DFT results

r²SCAN+rVV10 predicts that a (213)-oriented chalcopyrite ZnSnP2 surface (remark: may be polar) has a surface energy per unit area of 1.12 J/m^2.
r2SCAN predicts that Lu3Bi5O12 (space group #217) has a bulk modulus of 75 GPa.
r2SCAN predicts that RbHf5Ti2N8 (space group P-6m2) has a V/N of 12.1 Å3/atom.
r2SCAN predicts that Sr5Ca2Mg4O5N4 (space group #160) has a bulk modulus of 102 GPa.
r2SCAN gives Ca3Zn2Ge3 (space group #63) a bulk modulus of 58 GPa.
r²SCAN+rVV10 gives Ta5Mo3AsSe15 (space group #8) a V/N of 21.5 Å3/atom.
r2SCAN gives Ba2C20F3 (space group #47) a N(E_F) of 0.078 per eV per atom.
r²SCAN (on a learned potential's structures, which DFT didn't relax again where its forces were small, with any size correction from that potential's own relaxations) gives Hf2TaO5N (space group P21/c) (ion: Cu, by: interstitial, directions: 1) a migration energy E_m of Cu_i along the easiest route of 2.36 eV.